- monoclinic HfO2, molybdenum-on-hafnium substitution (Mo_Hf), charge +1, spin 1/2, about C1 symmetry, nucleus: Hf with 7 O at 2.04 to 2.23 Å, 3.41 Å from the atom with the most spin: r²SCAN on HSE06 geometries (remark: hardly checked against measurements for such a metal; the isotropic part lacks core polarization) A_iso(¹⁷⁷Hf) 24.6 MHz, dipolar ¹⁷⁷Hf hyperfine coupling constant T (A∥ = a_iso + 2T) 1.08 MHz